Q: What does r²SCAN give for an O atom (bonded to 2 Ga and 1 Zn; 2.72 Å from the defect) at interstitial H (charge -1; as H on metal; nearest metals Ga at 1.6 Å, Ga at 2.9 Å, Ga at 3.1 Å, In at 3.2 Å and In at 3.2 Å) in amorphous oxide with a metal composition of In:Ga:Zn = 1:4:1 (remark: such values missed their lab check; a learned potential made the glass; usually not the lowest form at this charge; includes a lasting rearrangement of the glass)?
A: The electric quadrupole coupling constant C_Q of the O-17 nucleus is 4.37 MHz and the quadrupolar asymmetry is 0.73.

Q: What does LAK on r2SCAN geometries give for an O atom (bonded to 2 In, 1 Ga and 1 Zn at 1.91 to 2.20 Å) in amorphous oxide with a metal composition of In:Ga:Zn = 2:1:1 (defect-free, quenched sample 1) (remark: such values missed their lab check; a learned potential made the glass; the sign means little, as η is near 1)?
A: The electric quadrupole coupling constant C_Q of the O-17 nucleus is 1.12 MHz.

Task: estimate the r²SCAN result for an O atom (bonded to 2 In and 2 Zn; 3.26 Å from the defect) at interstitial H (charge +1; as a hydroxyl; nearest metals Zn at 2.3 Å, In at 2.6 Å, In at 2.8 Å, In at 2.9 Å and Zn at 3.2 Å) in amorphous In-Zn oxide (In:Zn = 1:2) (remark: such values missed their lab check; a learned potential made the glass; the sign means little, as η is near 1).
Answer: electric quadrupole coupling constant C_Q of the O-17 nucleus -1.75 MHz and quadrupolar asymmetry 0.94

Q: What does LAK on r2SCAN geometries give for an O atom (bonded to 3 In; to 4 In without the defect; 3.09 Å from the defect) at an O vacancy holding two H (charge 0; as two H on metals; the missing O was bonded to 4 In; nearest metals In at 2.1 Å, In at 2.2 Å, In at 2.7 Å, In at 3.0 Å and In at 3.5 Å) in amorphous In-Zn-O with In:Zn = 2:1 (remark: such values missed their lab check; a learned potential made the glass; the structure isn't a minimum in HSE06; the sign means little, as η is near 1)?
A: The electric quadrupole coupling constant C_Q of the O-17 nucleus is 3.33 MHz.

Q: What does LAK on r2SCAN geometries give for an O atom (bonded to 4 In at 2.08 to 2.59 Å) in amorphous In2O3 (defect-free, quenched sample 3) (remark: such values missed their lab check; a learned potential made the glass)?
A: The electric quadrupole coupling constant C_Q of the O-17 nucleus is -2.99 MHz.

Task: estimate the HSE06 on r2SCAN geometries result for an O atom (bonded to 3 In; 3.03 Å from the defect) at interstitial H (charge +1; as a hydroxyl; nearest metals In at 2.5 Å, Ga at 2.5 Å, Zn at 2.5 Å, In at 2.5 Å and In at 3.0 Å) in InGaZnO$_4$ in the amorphous phase (remark: such values missed their lab check; a learned potential made the glass).
Answer: electric quadrupole coupling constant C_Q of the O-17 nucleus 5.57 MHz

Q: What does r²SCAN give for an O atom (bonded to 3 In; 2.63 Å from the defect) at an O vacancy (charge 0; the missing O was bonded to 3 In and 1 Ga; nearest metals Ga at 1.5 Å, In at 1.8 Å, In at 2.3 Å, In at 2.8 Å and In at 3.8 Å) in amorphous oxide with a metal composition of In:Ga:Zn = 4:1:1 (remark: such values missed their lab check; a learned potential made the glass; the sign means little, as η is near 1)?
A: The electric quadrupole coupling constant C_Q of the O-17 nucleus is 5.01 MHz and the quadrupolar asymmetry is 0.99.

Task: estimate the HSE06 on r2SCAN geometries result for an O atom (bonded to 2 In and 1 Zn; 3.42 Å from the defect) at an O vacancy (charge 0; the missing O was bonded to 3 In and 1 Zn; nearest metals In at 2.0 Å, In at 2.4 Å, Zn at 2.6 Å, In at 2.8 Å and Zn at 3.4 Å) in amorphous In-Zn-O with In:Zn = 1:1 (remark: such values missed their lab check; a learned potential made the glass).
Answer: electric quadrupole coupling constant C_Q of the O-17 nucleus 5.51 MHz